{"formula": "nickel beryllium silicide (Ni4Be3Si3)", "sg": "Pm, No. 6", "xc": "PBEsol", "calculated bandgap [eV]": 0.00}
{"formula": "intermetallic Ac3Ir", "sg": "P-3m1, No. 164", "xc": "r²SCAN", "density ρ [g/cm3]": 8.88, "cohesive energy [eV/atom]": 4.86, "electronic density of states at the Fermi level N(E_F) [per eV per atom]": 0.931}
{"formula": "intermetallic KBaAu4", "sg": "P6/mmm, No. 191", "xc": "r²SCAN+rVV10", "total magnetic moment per atom [Bohr magnetons per atom]": 0.00}
{"formula": "LiGeSbTe3", "sg": "R3m", "xc": "r²SCAN", "high-frequency relative permittivity": 21.21}